Zr3CN2 (P-3m1)
functional: rev-vdW-DF2
density of states within about 0.2 eV of the Fermi level: 0.311 states/eV per atom

ScSn3As4 (Pm-3m)
functional: DFT-r2SCAN
density of states within about 0.2 eV of the Fermi level: 0.247 states/eV per atom